First-principles data

[PBEsol] K3NbSe2Te2 (space group Fmm2): computed smallest direct gap = 1.223 eV
[PBEsol] ZnO (zinc oxide) (space group F-43m), P_O defect, 1 in 16 (remark: doubtful): computed widest band gap in the vicinity of the Fermi level = 0.248 eV [measured: undoped ZnO (zinc blende, F-43m): band gap 3.27 eV]
[HSE06+D3(BJ)] Ti3Se3S2Te (space group Cm) (remark: doubtful: it includes the strain energy of another functional's geometry): formation energy referenced to the P31m phases of Ti3S5Te and Ti3Se5Te = -3.824 meV per atom
[PBEsol] Pb3SnSe4 (space group I4/mmm), (100) slab, 15.2 Å film: computed smallest direct gap = 0.232 eV